crystal	symmetry	method	cell volume per atom [Å³/atom]
RbGaSbH	P3m1	PET-OMAD-S (machine-learned potential)	25.7